DFT results

Ta located at the Σ5 (001) twist grain boundary of fcc Rh, most energetically favourable site, 1 impurity atom per 0.72 nm² by r2SCAN => shortest Ta-Rh distance from the solute 2.63 Å, Bader charge of the Ta solute 1.63 e, Voronoi volume of the Ta solute 13.8 Å³